With HSE06-D3(BJ)//r²SCAN+rVV10 with a ωB97M-V cluster correction, we obtain for the etch step (*O)3Si(OH) + HF(g) + NH3(g) → (*O)2SiF(OH) + *OH + NH3(g) (HF breaking the Si-O back bond, with NH3 as the proton's relay) on α-quartz SiO2(10-10) with 7.6 vicinal silanols per nm² (1.31 nm² slab model) (remark: not checked against measurements) a co-adsorption energy of both molecules before reaction (negative if bound) of -1.21 eV, a reaction energy (from the separated reactants to the separated products) of 0.47 eV and a reaction energy (from the separated reactants to the adsorbed products, before desorption) of -0.02 eV.